Ni2BeB3 (#194) / r2SCAN / enthalpy of formation 0.04 eV/atom
LiGaBr4 (P21/c) / r²SCAN+rVV10 / enthalpy of formation -1.22 eV/atom
ZrVGe2 (#55) / r2SCAN / ρ_calc 7.16 g/cm³ / energy relative to the most stable decomposition products 26 meV per atom / cohesive energy (E_coh) 5.16 eV/atom / electronic DOS g(EF) 0.44 per eV per atom
Y8CoRhPd6Sb8 (F-43m), (111) surface / r²SCAN+rVV10 / surface formation energy 1.61 J m-2